DFT results

rev-vdW-DF2 predicts that CH3N(CH3)CH2C(CH3)O adsorbed on NiSi(111) exposing both Ni and Si atoms has a zero-point energy change on adsorption of 0.11 eV, a net Bader charge on the adsorbate of -1.41 e, a work function change on adsorption (one adsorbate per 1.16 nm²) of -1.22 eV and a highest harmonic wavenumber of the adsorbate of 3064 cm-1.
PBE0-D3(BJ)//ωB97X-D3(BJ) predicts that the gas-phase dissociative ionization e⁻ + C(OH)2 → C(OH) + OH⁺ + 2 e⁻ (remark: not checked against measurements) has a thermochemical threshold energy at 0 K of 17.56 eV.
PBE0-D3(BJ) on r²SCAN+rVV10 geometries gives the reaction Si-O + H2 → Si-H + H-O of one molecule with one Si-O bond in SiO2 in the amorphous state (at one 1.63 Å bond picked as typical, with the attacked Si bonded to 4 O, and the leaving O to 2 Si at an angle of 142° to the bond) (remark: a learned potential made the glass) a calculated gap of the cell at Γ (before the molecule comes) of 8.30 eV, a calculated gap of the cell at Γ (with the molecule beside it, before it reacts) of 8.36 eV, a calculated gap of the cell at Γ (at the transition state) of 7.01 eV and a calculated gap of the cell at Γ (in the product) of 7.97 eV.
optB88-vdW//rev-vdW-DF2 gives SiH3I(a) → SiH3(a) + I(a) on Si-terminated C54-TiSi2(111) with 15.4 atoms/nm² of predeposited Si (1.36 nm² cell) (remark: the same calculation in rev-vdW-DF2 missed its lab check on clean surfaces' barriers; the surface itself rearranges; the layer is metastable) an activation barrier from the adsorbed reactant of 0.49 eV and an energy of the transition state relative to the gas-phase reactant of -0.09 eV.